formula & space group & case & method & remark & E$_{surf}$ [J/m2] \\
\hline
HfTiN & Cmmm & (100)-oriented surface, 3.5-Å-thick slab & PBEsol & - & 2.30 \\
CSi$_3$ & R3m & (11-20)-oriented surface, 3.4-Å-thick slab & PBEsol & - & 0.98 \\
WMoN$_2$ & P6$_3$/mmc & (11-20)-oriented surface, 5.6-Å-thick slab & PET-OMat-S (machine-learned potential) & - & 1.82 \\
hexagonal Na$_3$Sb & P6$_3$/mmc & (0001)-oriented surface, 18.9-Å-thick slab & MACE-MPA-0 (machine-learned potential) & - & 0.25 \\
MoNi & P4/mmm & (101)-oriented surface, 8.6-Å-thick slab & SevenNet-0 (machine-learned potential) & - & 2.14 \\
MnP-type PtGe & Pnma & (001)-oriented surface, 6.1-Å-thick slab & optB88-vdW & doubtful: it includes the strain energy of another functional's geometry & 1.15 \\
Al$_2$CO & R3m & (11-20)-oriented surface, 8.1-Å-thick slab & PBEsol & - & 1.46 \\
Li$_4$SrP$_2$ & R-3m & (10-10)-oriented surface, 6.1-Å-thick slab & PBEsol & - & 1.05 \\
LaIr2As2 & P4/nmm & (110) surface, 4.3 Å film & PBE & - & 0.84 \\
Fe5Co2Ni3 & P2/m & (110) surface, 8.5 Å film & PET-OMat-S (machine-learned potential) & - & 2.46 \\
alpha-cristobalite GeO$_2$ & - & (001)-oriented surface, 7.3-Å-thick slab & PBE+D3(BJ) & - & 1.57 \\
SnCdSeTe & R3m & (11-20)-oriented surface, 6.4-Å-thick slab & PBEsol & - & 0.28 \\
NbWSi4 & Cmmm & (100) surface, 9.1 Å film & PBE & doubtful: it includes the strain energy of another functional's geometry & 2.13 \\
ε-HfH$_2$ & - & (100)-oriented surface, 8.7-Å-thick slab & optB88-vdW & - & 2.16 \\
PbSnTe$_2$ & R-3m & (11-20)-oriented surface, 9.2-Å-thick slab & SevenNet-l3i5 (machine-learned potential) & - & 0.21 \\
L10 MnGa & P4/mmm & (110) surface, 3.8 Å film & r2SCAN & doubtful: it includes the strain energy of another functional's geometry & 1.16 \\